DFT results

According to GGA-PBEsol, orthorhombic TiMoMnRu₃Ga₂ (Cmme, no. 67) has a bulk modulus K of 242 GPa.